Simulation summary

Sn9Si2C in P3m1, -1.6% uniaxial strain along [1-100] by GGA-PBEsol → V/N 29 Å³/atom